Calculated properties

PBEsol gives gallium on the silicon site in Si₄GeC₃ (P4̄3m) (25% Ga doping) a density of states within about 0.4 eV of the Fermi level of 0.236 states/eV per atom. PBE gives ruthenium (Ru) (Cmcm) a density of states within about 0.4 eV of the Fermi level of 0.793 states/eV per atom. PBE predicts that ZrTaC₂ (R3̄m) has a density of states within about 0.4 eV of the Fermi level of 0.278 states/eV per atom. GFN1-xTB (tight binding) predicts that boron on the carbon site (site 1 of 4) in ordered Ge₀.₅Si₂Sn₀.₅C₂ (Cm) (1 in every 12 substituted) has a density of states within about 0.4 eV of the Fermi level of 0.061 states/eV per atom. rSCAN gives Se substituting for P (next to 1 Ga and 3 In) in In2GaP2Bi (P3m1) (under -1% of biaxial strain in the (0001) plane (on the ordered crystal's own axes), 25% Se) a density of states within about 0.4 eV of the Fermi level of 0.230 states/eV per atom. PBE predicts that LiCo₃Fe₃SiGe₃ (R3m) has a density of states within about 0.4 eV of the Fermi level of 0.804 states/eV per atom, a spin polarisation near the Fermi level of -37.73 %, a largest spin moment on one atom of 1.863 μB and an energy of mixing from LiCo3Fe3Ge4 and LiCo3Fe3Si4 in the R3m structure of -3.53 meV/atom. PBEsol gives ordered AuAl₀.₅Ga₁.₅ (Pn3̄m) a density of states within about 0.4 eV of the Fermi level of 0.314 states/eV per atom and an energy of mixing from AuAl2 and AuGa2 in the Fm-3m structure of 12.95 meV/atom. rev-vdW-DF2 predicts that Hf₂ZrSTe₅ (Cm) has a density of states within about 0.4 eV of the Fermi level of 0.288 states/eV per atom. r2SCAN gives Sr3CaPb12 (Im-3m) (remark: doubtful) a density of states within about 0.4 eV of the Fermi level of 0.434 states/eV per atom. MS2 predicts that tin on the indium site in epsilon-Au₃In (25% Sn doping) has a density of states within about 0.4 eV of the Fermi level of 0.321 states/eV per atom. AM05 predicts that Cu₂SnBi (P6̄m2) (remark: doubtful) has a density of states within about 0.4 eV of the Fermi level of 0.384 states/eV per atom. r2SCAN predicts that a neutral vacant germanium site (site 1 of 3) in Sn₂Ge₃Si₇ (P3m1) (supercell of 36 atoms) has a density of states within about 0.4 eV of the Fermi level of 0.148 states/eV per atom. PBE predicts that indium on the zinc site in Be₄PdZn (F4̄3m) (1 in every 4 substituted) has a density of states within about 0.4 eV of the Fermi level of 0.156 states/eV per atom. PBE gives tantalum on the titanium site in Ti₂CuZnSi₄ (P4̄m2) (25% Ta doping) a density of states within about 0.4 eV of the Fermi level of 0.233 states/eV per atom. PBEsol predicts that neutral antisite vanadium on the aluminum sublattice in full-Heusler VFe₂Al (supercell of 32 atoms) has a density of states within about 0.4 eV of the Fermi level of 0.877 states/eV per atom. PBEsol gives gallium on the nickel site in CoNiAl₂ (C2/m) (doped at 1 in 8, biaxially strained by +0.5% in the (001) plane) a density of states within about 0.4 eV of the Fermi level of 0.539 states/eV per atom, a spin polarisation near the Fermi level of -1.26 % and a largest spin moment on one atom of 0.260 μB. LDA gives a neutral vacant nitrogen site in Ti₂CN (P4/mmm) (supercell of 32 atoms) a density of states within about 0.4 eV of the Fermi level of 0.299 states/eV per atom. r2SCAN+D3(BJ) gives Sb substituting for S (site 5 of 7) in W3NbS7Se (P3m1) (4.76% Sb) a density of states within about 0.4 eV of the Fermi level of 0.339 states/eV per atom. LDA+SOC predicts that nitrogen on the oxygen site in α-tin monoxide (25% N doping) has a density of states within about 0.4 eV of the Fermi level of 0.194 states/eV per atom. PBE gives a neutral B vacancy in CaB3C3 (R3m) (28-atom cell) a density of states within about 0.4 eV of the Fermi level of 0.193 states/eV per atom. LDA gives a neutral Ga vacancy in Sc3GaC (Pm-3m) (35-atom cell) a density of states within about 0.4 eV of the Fermi level of 0.454 states/eV per atom. PBEsol predicts that bismuth on the tin site in A15 niobium-tin (Pm3̄n) (1 in every 8 substituted) (remark: doubtful) has a density of states within about 0.4 eV of the Fermi level of 1.002 states/eV per atom. PBE gives MoTaS₄ (P6̄m2) a density of states within about 0.4 eV of the Fermi level of 0.329 states/eV per atom. AM05 gives a neutral vacant aluminum site (site 2 of 4) in TiMoAl₄ (Amm2) (-1% biaxial epitaxial strain on (010) (ordered-phase indexing), 36-atom simulation cell) a density of states within about 0.4 eV of the Fermi level of 0.613 states/eV per atom.